compound & symmetry & system & functional & remark & E$_{f}$ [eV] \\
\hline
NaMnBi & #129 & neutral interstitial H atom (H$_{\mathrm{i}}$), 24-atom host supercell, chemical potentials taken from the elemental phases & hybrid DFT (HSE06) & doubtful: it includes the strain energy of another functional's geometry & 1.3 \\
Mg$_{2}$Au$_{4}$AgAl & #166 & neutral Mg-site vacancy (V$_{\mathrm{Mg}}$), 32-atom host supercell, chemical potentials taken from the elemental phases & r2SCAN+SOC & doubtful: it includes the strain energy of another functional's geometry & 1.5 \\
Ta$_{2}$NbWC$_{2}$ & #156 & neutral Nb antisite on the W site (Nb$_{\mathrm{W}}$), 24-atom host supercell, chemical potentials taken from the elemental phases & DFT (PBEsol) & - & -0.7 \\
ScHfPt6 & P4/mmm & neutral Pt vacancy (next to 4 Hf and 8 Pt), 32-atom cell, from the pure elements & DFT (PBEsol) & doubtful & 2.3 \\
Ag$_{6}$Sn$_{5}$ & #12 & neutral Sn-site vacancy (V$_{\mathrm{Sn}}$) (4-fold site), silver-rich, 33 atoms/cell & DFT (PBEsol) & doubtful & 0.7 \\
Ga$_{3}$B$_{2}$As$_{5}$ & #44 & neutral As-site vacancy (V$_{\mathrm{As}}$) (next to 1 B), 50-atom host supercell, chemical potentials taken from the elemental phases & DFT (LDA) & doubtful: it includes the strain energy of another functional's geometry & 2.8 \\
Y$_{2}$TiPd$_{9}$ & #123 & neutral Y-site vacancy (V$_{\mathrm{Y}}$), 24-atom host supercell, chemical potentials taken from the elemental phases & DFT (r2SCAN) & - & 5.3 \\
Y$_{8}$C$_{4}$Bi & #12 & neutral C-site vacancy (V$_{\mathrm{C}}$) (site 2 of 2), 26-atom host supercell, chemical potentials taken from the elemental phases & r2SCAN+SOC & doubtful: it includes the strain energy of another functional's geometry & 1.7 \\
Hf$_{2}$TiNbN$_{4}$ & #119 & neutral Hf-site vacancy (V$_{\mathrm{Hf}}$) (site 2 of 2), 32-atom host supercell, chemical potentials taken from the elemental phases & r2SCAN+SOC & doubtful & 2.1 \\
LaIrGe$_{2}$Si & #107 & neutral Ge antisite on the Si site (Ge$_{\mathrm{Si}}$), 25-atom host supercell, chemical potentials taken from the elemental phases & r2SCAN+D3(BJ) & - & 0.1 \\
MgGa5 & R32 & neutral Ga vacancy (next to 10 Ga and 2 Mg), 24-atom cell, Ga-rich & hybrid DFT (HSE06) & doubtful: it includes the strain energy of another functional's geometry & 0.2 \\
Mg$_{2}$Cd$_{4}$S$_{3}$Se$_{3}$ & #156 & neutral S-site vacancy (V$_{\mathrm{S}}$) (next to 3 Cd and 1 Mg), 36-atom host supercell, chemical potentials taken from the elemental phases & DFT (r2SCAN) & - & 3.6 \\
Fe2TlS2 & I4/mmm & neutral H interstitial, 25-atom cell, from the pure elements & BLYP & doubtful: it includes the strain energy of another functional's geometry & 1.3 \\
RbCO$_{2}$ & #55 & neutral interstitial He atom (He$_{\mathrm{i}}$), 32-atom host supercell, chemical potentials taken from the elemental phases & DFT (PBEsol) & - & 0.5 \\
Rb$_{2}$PdF$_{2}$Cl$_{2}$ & #65 & neutral interstitial Pd (Pd$_{\mathrm{i}}$), 28-atom host supercell, chemical potentials taken from the elemental phases & DFT (r2SCAN) & - & 1.5 \\
Sr$_{2}$CaMoN$_{4}$ & #31 & neutral Sr-site vacancy (V$_{\mathrm{Sr}}$), 32-atom host supercell, chemical potentials taken from the elemental phases & SevenNet-l3i5 (machine-learned potential) & - & 3.1 \\
BaPd$_{2}$Cu$_{3}$ & #191 & neutral interstitial Ba (Ba$_{\mathrm{i}}$), 36-atom host supercell, chemical potentials taken from the elemental phases & r2SCAN+SOC & doubtful: it includes the strain energy of another functional's geometry & 2.2 \\
YAl$_{4}$Sn & #216 & neutral Y antisite on the Sn site (Y$_{\mathrm{Sn}}$), 48-atom host supercell, chemical potentials taken from the elemental phases & PET-OMat-S (machine-learned potential) & - & -2.1 \\
ScPtPd6 & P4/mmm & neutral Pd-on-Pt antisite, 32-atom cell, from the pure elements & vdW-DF2 & doubtful: it includes the strain energy of another functional's geometry & -0.1 \\
TaNi6Ga & P-6m2 & neutral Ni vacancy (site 1 of 2), 24-atom cell, from the pure elements & DFT (r2SCAN) & - & 1.6 \\
NbMoS$_{2}$Se$_{2}$ & #44 & neutral Se-site vacancy (V$_{\mathrm{Se}}$) (next to 3 Mo), 24-atom host supercell, chemical potentials taken from the elemental phases & DFT (PBEsol) & doubtful: it includes the strain energy of another functional's geometry & 3.2 \\
Ba$_{2}$RuN$_{2}$ & #139 & neutral interstitial Ru (Ru$_{\mathrm{i}}$), 25-atom host supercell, chemical potentials taken from the elemental phases & DFT (r2SCAN) & - & 2.7 \\
Ca$_{3}$Ag$_{4}$Al$_{7}$ & #2 & neutral Al-site vacancy (V$_{\mathrm{Al}}$) (10-fold site), 28-atom host supercell, chemical potentials taken from the elemental phases & hybrid DFT (HSE06) & doubtful: it includes the strain energy of another functional's geometry & 1.3 \\
LaMn7O12 & Im-3 & neutral Mn vacancy (4-fold site), 40-atom cell, from the pure elements & r2SCAN+rVV10 & doubtful: it includes the strain energy of another functional's geometry & 4.5 \\
Zr$_{3}$Mo$_{3}$N$_{4}$ & #155 & neutral interstitial H atom (H$_{\mathrm{i}}$), 40-atom host supercell, chemical potentials taken from the elemental phases & MACE-MPA-0 (machine-learned potential) & - & 0.1 \\
ZrPtSe2Te2 & P3m1 & neutral Zr vacancy (next to 3 Se and 3 Te), 36-atom cell, from the pure elements & PET-OMat-S (machine-learned potential) & doubtful: it includes the strain energy of another functional's geometry & 4.5 \\
MoPt9Cu2 & P4/mmm & neutral Pt vacancy (site 1 of 4), 48-atom cell, from the pure elements & PET-MAD-S 1.6 (machine-learned potential) & - & 1.4 \\
Sn$_{5}$Ge$_{4}$Si$_{3}$ & #8 & neutral Ge-site vacancy (V$_{\mathrm{Ge}}$) (next to 2 Ge and 2 Si), 36-atom host supercell, chemical potentials taken from the elemental phases & hybrid DFT (HSE06) & doubtful: it includes the strain energy of another functional's geometry & 0.6 \\
YMn2Ge2 & I4/mmm & neutral native yttrium interstitial, 25-atom host supercell, chemical potentials taken from the elemental phases & DFT (PBEsol) & - & 5.1 \\
KMg$_{2}$Cd$_{2}$As$_{3}$ & #166 & neutral K-site vacancy (V$_{\mathrm{K}}$), 32-atom host supercell, chemical potentials taken from the elemental phases & hybrid DFT (HSE06) & doubtful: it includes the strain energy of another functional's geometry & 2.5 \\
Sn$_{2}$Si$_{4}$C$_{3}$Ge$_{3}$ & #6 & neutral Ge-site vacancy (V$_{\mathrm{Ge}}$) (site 2 of 3), 24-atom host supercell, chemical potentials taken from the elemental phases & hybrid DFT (HSE06) & doubtful: it includes the strain energy of another functional's geometry & 0.1 \\
In$_{3}$Se$_{2}$ & #166 & neutral Se antisite on the In site (Se$_{\mathrm{In}}$) (next to 3 In and 3 Se), indium-rich, 35 atoms/cell & DFT (r2SCAN) & - & 1.5 \\